Crystal & Space group & Case & Functional & Remark & Orientationally averaged effective hole mass (harmonic average) [m_e] \\
\hline
Ge5Si7 & #8 & -0.5% biaxial strain parallel to (001) & GFN1-xTB (tight binding) & doubtful: the gap is so narrow that the bands may be inverted & 0.215 \\